Simulation summary

| compound | symmetry | system | theory | remark | net spin moment of the cell [μB] | largest spin moment on one atom [μB] |
|---|---|---|---|---|---|---|
| cubic Li2O | Fm-3m, cubic | Re-on-Li substitution (Re_Li), 1/32 substitution | r2SCAN | - | 4 | 2.991 |
| Fe2Co3Ge | P-3m1 | neutral Co vacancy (next to 5 Fe and 3 Ge), 36-atom cell | r2SCAN+rVV10 | - | 62.97 | 3.175 |
| cubic antiperovskite Ca3GeO | Pm-3m, cubic | W-on-Ca substitution (W_Ca), 1/24 substitution | mBEEF | doubtful: the moment doesn't fit the electron count, so bands are partly filled on this k-mesh | 3 | 2.169 |
| trigonal C6FeMn2N6 | P-31m, trigonal | neutral antisite N on the C sublattice (N_C), simulation box of 30 atoms | PBEsol | - | 1 | 4.148 |
| Li2InAlSe4 | I-42m | Ti substituting for In, 1 in 4 | r2SCAN+rVV10 | - | 1 | 0.875 |
| monoclinic AgCrSe3Sr | P2_1/m, monoclinic | neutral missing Cr atom (v_Cr), simulation box of 24 atoms | r2SCAN+rVV10 | doubtful: the moment doesn't fit the electron count, so bands are partly filled on this k-mesh | 7.322 | 3.033 |
| orthorhombic Mg3O8Zn5 | Fmm2, orthorhombic | Cu-on-Mg substitution (Cu_Mg) (site 2 of 2), 1/6 substitution | r2SCAN+D3(BJ)-ATM | - | 1 | 0.667 |
| chalcopyrite AlCuSe2 | I-42d, tetragonal | Ni-on-Cu substitution (Ni_Cu), 1/16 substitution | PBEsol | - | 1 | 0.667 |